Calculated properties

When orthorhombic CaIrPtSiGe in Pmm2, #25 (1/1 SL) is calculated with r²SCAN+SOC, the density of states within about 0.4 eV of the Fermi energy is 0.347 states/eV per atom. When orthorhombic Y2AuZn in Pmma, #51 is calculated with GGA-PBEsol, the density of states within about 0.4 eV of the Fermi energy is 0.762 states/eV per atom. We ran r²SCAN on TaTiNbMo3 in P2/c (2 + 2 superlattice) and found that its density of states within about 0.4 eV of the Fermi energy is 0.946 states/eV per atom. When Hf2Ti2PdCu in Cmm2 (2 + 2 superlattice) is calculated with r²SCAN, the density of states within about 0.4 eV of the Fermi energy is 0.632 states/eV per atom. We ran WC on tetragonal Ta2Zr2In2AlGa in P4mm, #99 (3/3 SL) (remark: doubtful: differences from other cells or methods may come from unequal k-meshes, smearings or other settings) and found that its density of states within about 0.4 eV of the Fermi energy is 0.471 states/eV per atom. When tetragonal Ta4MoWFe2 in P4/mmm, #123 (1/1 SL) is calculated with LDA, the density of states within about 0.4 eV of the Fermi energy is 0.755 states/eV per atom, the spin polarization ratio near the Fermi energy is 8.93 %, the Voigt–Reuss–Hill shear modulus is 84.13 GPa, the Young's modulus (Voigt–Reuss–Hill average) is 227.8 GPa, the C11 is 405.5 GPa and the C12 is 195.4 GPa. We ran rMS-RPBEl on orthorhombic VPd2 in Immm, #71 and found that its density of states within about 0.4 eV of the Fermi energy is 0.788 states/eV per atom. When cubic Ti6AgAu in Pm-3, #200 (1/1 SL) is calculated with HSE06, the density of states within about 0.4 eV of the Fermi energy is 0.671 states/eV per atom. When orthorhombic IrCd4 in Ccce, #68 is calculated with WC, the density of states within about 0.4 eV of the Fermi energy is 0.448 states/eV per atom. We ran MS2 on orthorhombic Ir2SnGe in Pmma, #51 (1/1 SL) and found that its density of states within about 0.4 eV of the Fermi energy is 0.387 states/eV per atom. When trigonal TaNbS4 in P3m1, #156 (2/2 SL) is calculated with rVV10, the density of states within about 0.4 eV of the Fermi energy is 0.578 states/eV per atom, the Voigt–Reuss–Hill shear modulus is 32.64 GPa, the Young's modulus (Voigt–Reuss–Hill average) is 80.97 GPa, the highest zone-center phonon frequency of the computed cell is 389.0 cm-1 and the polycrystalline Poisson's ratio ν (Hill average) is 0.240. When hexagonal titanium monoselenide in P-6m2, #187 is calculated with TM, the density of states within about 0.4 eV of the Fermi energy is 0.333 states/eV per atom. We ran GGA-PBEsol on hexagonal GdNiGe in P63/mmc, #194 and found that its density of states within about 0.4 eV of the Fermi energy is 0.800 states/eV per atom, its spin polarization ratio near the Fermi energy is -5.66 % and its maximum local spin moment is 6.790 μB. We ran r²SCAN-L on trigonal Hf4S2Se5Te in P3m1, #156 and found that its density of states within about 0.4 eV of the Fermi energy is 0.181 states/eV per atom. When BaSrCu6Si2 in P-4m2 (1 + 1 superlattice) is calculated with HSE06, the density of states within about 0.4 eV of the Fermi energy is 0.356 states/eV per atom. We ran r²SCAN on tetragonal Nb2MoCu in P4/mmm, #123 and found that its density of states within about 0.4 eV of the Fermi energy is 0.744 states/eV per atom. When tetragonal LaCoSiP in P4/nmm, #129 is calculated with GGA-PBEsol, the density of states within about 0.4 eV of the Fermi energy is 0.566 states/eV per atom, the spin polarization ratio near the Fermi energy is 11.86 % and the maximum local spin moment is 0.374 μB. When orthorhombic LaYScGaC in Pmmm, #47 (3/3 SL) is calculated with r²SCAN, the density of states within about 0.4 eV of the Fermi energy is 0.451 states/eV per atom. We ran WC on CoPtNi in P-6m2 and found that its density of states within about 0.4 eV of the Fermi energy is 1.274 states/eV per atom, its spin polarization ratio near the Fermi energy is -70.38 %, its maximum local spin moment is 1.884 μB, its MAE (positive for easy axis) is -1.595 meV/atom, its magnetocrystalline anisotropy energy density (positive for an easy axis) is -20.95 MJ/m³ and its local orbital moment on the most magnetic species is 0.053 μB. When Zn2VS4 in I-4 is calculated with GGA-PBEsol, the density of states within about 0.4 eV of the Fermi energy is 0.319 states/eV per atom, the spin polarization ratio near the Fermi energy is 88.92 % and the maximum local spin moment is 0.976 μB. We ran r²SCAN on orthorhombic Rh2Cu3Ni3 in Pmmm, #47 (1/1 SL) and found that its density of states within about 0.4 eV of the Fermi energy is 1.108 states/eV per atom, its spin polarization ratio near the Fermi energy is -36.37 % and its maximum local spin moment is 0.668 μB. We ran HSE06 on trigonal Ni2TeSe3S3 in P31m, #157 (1/1 SL) and found that its density of states within about 0.4 eV of the Fermi energy is 0.391 states/eV per atom. When MoWFe2Pt4 in P4/mmm (1 + 1 superlattice) is calculated with r²SCAN, the density of states within about 0.4 eV of the Fermi energy is 0.557 states/eV per atom, the spin polarization ratio near the Fermi energy is -22.21 %, the Voigt–Reuss–Hill shear modulus is 130.2 GPa, the Young's modulus (Voigt–Reuss–Hill average) is 332.9 GPa, the C11 is 523.7 GPa and the C12 is 68.84 GPa. We ran optB86b-vdW on orthorhombic Ta5V5Ru2 in Pmmm, #47 (1/1 SL) and found that its density of states within about 0.4 eV of the Fermi energy is 0.962 states/eV per atom.